Computed values

Q: What does r²SCAN on r²SCAN+rVV10 geometries give for a Si atom (bonded to N and 3 C; one of 2 alike) of intact adsorbed SiMe3(NHSiMe3) on clean Rh(111) surface (coverage 1.01 × 10¹⁴ cm⁻²) (remark: at best metastable, as a reacted form is lower)?
A: The ground-state Bader charge of Si is 2.88 e, the Si Bader charge (core-hole state, incl. hole charge) is 2.16 e, the change in adsorbate Bader electron population from the ground state to the core-hole state (overestimates electron transfer) is 0.35 and the difference between the highest and lowest initial-state Si 2p3/2 shifts of like atoms is 0.16 eV.